Crystal; Symmetry; Case; Theory; Result
SrPb2Te2Se; Immm; -; DFT-PBEsol; "hole effective mass mh* harmonically averaged over directions 0.181 m0; Voigt–Reuss–Hill shear modulus 23.24 GPa; Hill Young's modulus EH 59.36 GPa; highest phonon frequency at q = 0 for the cell used in the calculation 131.8 cm⁻¹; E_mix (ref. SrPb₂Te₃ and SrPb₂Se₃, both Immm) 13.07 meV/atom; νH 0.277"
Cs₅HBr₄; Fmmm; point defect S_Br (site 2 of 2), 1 in 12; DFT-PBEsol; largest local magnetic moment (spin contribution) 0.539 μB